Calculated properties

MgIn3 [Pm-3m], r2SCAN structure by LAK -> product ρλ of resistivity and mean free path (constant mean free path) 9.45 ×10⁻¹⁶ Ω m²
Lu2Ni2In [No. 65], r2SCAN-optimized geometry with lattice parameters c < a < b by GGA-PBEsol -> product ρλ of resistivity and mean free path (constant mean free path, along a) 9.76 ×10⁻¹⁶ Ω m², product ρλ of resistivity and mean free path (constant mean free path, along b) 27.4 ×10⁻¹⁶ Ω m², product ρλ of resistivity and mean free path (constant mean free path, along c) 11.5 ×10⁻¹⁶ Ω m², product ρλ of resistivity and mean free path (constant mean free path, from the conductivity's mean over directions) 13.3 ×10⁻¹⁶ Ω m²
Lu2Ir3Si5 [No. 72], r2SCAN-optimized geometry with lattice parameters c < a < b by HSE -> product ρλ of resistivity and mean free path (constant mean free path, along a) 34.4 ×10⁻¹⁶ Ω m², product ρλ of resistivity and mean free path (constant mean free path, along b) 29.2 ×10⁻¹⁶ Ω m², product ρλ of resistivity and mean free path (constant mean free path, along c) 24.6 ×10⁻¹⁶ Ω m², product ρλ of resistivity and mean free path (constant mean free path, from the conductivity's mean over directions) 28.9 ×10⁻¹⁶ Ω m²
Mg2Ga [P-62c], r2SCAN structure by GGA-PBEsol -> product ρλ of resistivity and mean free path (constant mean free path, along a) 20.3 ×10⁻¹⁶ Ω m², product ρλ of resistivity and mean free path (constant mean free path, along c) 13.2 ×10⁻¹⁶ Ω m², product ρλ of resistivity and mean free path (constant mean free path, from the conductivity's mean over directions) 17.2 ×10⁻¹⁶ Ω m²